With HSE06, we obtain for the (100) surface of tetragonal At2Cl2Cs2Sn [I4/mmm] (film thickness 5.6 Å) a theoretical lowest direct bandgap of 3.226 eV. Calculations on AlB2-type B2Ti with TPSS yield a N(E) within ~0.4 eV of E_F of 0.142 states/eV per atom.